First-principles data

Task: estimate the rSCAN result for Br4KPdRb [Pmmm].
Answer: electron band mass 0.87 m_0

Task: estimate the rMGGAC result for Cs2LiNaS2 [P-4m2] (remark: doubtful).
Answer: electron band mass 0.71 m_0

Task: estimate the mBEEF result for Cs2I4InK [P2/m].
Answer: electron band mass 0.68 m_0

Q: What does PBEsol give for KLiO4S [I-4]?
A: The electron band mass is 0.62 m_0.

Q: What does PBEsol give for BBiCa3O3 [P63/mmc]?
A: The electron band mass is 0.20 m_0.

Task: estimate the r²SCAN result for Ge4Se2SnTe3 [Cm].
Answer: electron band mass 0.25 m_0

Q: What does PBEsol+D3(BJ) give for Bi4K3RbSr4 [I4mm]?
A: The electron band mass is 0.15 m_0.

Task: estimate the PBEsol result for Br5ClCsLiTe [P1].
Answer: electron band mass 1.61 m_0

Task: estimate the r²SCAN result for C2CoN2SSe [Cm].
Answer: electron band mass 2.42 m_0

Task: estimate the r2SCAN+D3(BJ) result for Ag3In2ScTe6 [C2].
Answer: electron band mass 0.30 m_0

Task: estimate the LDA result for Al3In2P4Sb [R3m] (remark: doubtful).
Answer: electron band mass 0.36 m_0

Q: What does r²SCAN give for BrCl2F6K3 [C2/m]?
A: The electron band mass is 1.24 m_0.